PET-OMat-S (machine-learned potential) predicts that Sc2Ge2SeS4 (P3m1) (remark: doubtful: it includes the strain energy of another functional's geometry) has an excess enthalpy over a mechanical mixture of P-3m1 Sc2Ge2Se5 and P-3m1 Sc2Ge2S5 of 16.80 meV/atom.
DFT (LDA) predicts that Sc2Ge2Se3S2 (P-3m1) (remark: doubtful: the cell and its end members may not have kept one structure) has an excess enthalpy over a mechanical mixture of P-3m1 Sc2Ge2Se5 and P-3m1 Sc2Ge2S5 of 13.47 meV/atom.
PBE0 predicts that Sc2Ge2Se2S3 (P3m1) (remark: doubtful: it includes the strain energy of another functional's geometry) has an excess enthalpy over a mechanical mixture of P-3m1 Sc2Ge2Se5 and P-3m1 Sc2Ge2S5 of 15.37 meV/atom.